Calculated properties

RuNiAl2 in P4/mmm, (110) surface, 4.2 Å film by PBEsol -> density of states within about 0.2 eV of the Fermi energy 0.854 states/eV per atom
Cd5SSe2Te2 in R3m, (11-20) surface, 4.5 Å film by PW91 -> valence band maximum below the vacuum level 5.7 eV
ScInAl2N4 in P3m1, trigonal by PBE -> calculated width of the largest electronic gap close to E_F 1.720 eV, calculated gap between the highest occupied and lowest unoccupied levels 1.720 eV
WSeTe in R3m, sheet, 3 layers by r²SCAN+D3(BJ) (remark: doubtful) -> valence band maximum below the vacuum level 3.5 eV